| compound | space group | system | functional | VBM depth below vacuum [eV] |
|---|---|---|---|---|
| PbS2 | Pnnm | (100) surface, 10.8 Å film | MS2 | 4.60 |
| Cs2Ga2As2O | - | (110)-oriented slab, ca. 8 Å thick, in the ordered crystal's own setting, outermost Cs sites occupied by Rb | HISS | 3.79 |
| Sr3Cd2P4 | C2/m | (010) surface plane, slab thickness = 8.6 Å | HSEsol | 3.41 |
| Tl2ZrBr6 | - | (001)-oriented slab, thickness ≈ 12 Å, indices referred to the ordered cell | GGA-PBEsol | 6.48 |